DFT results

- gaseous Co(PF3)4: ωB97X-D3(BJ) dipole moment μ 0.35 D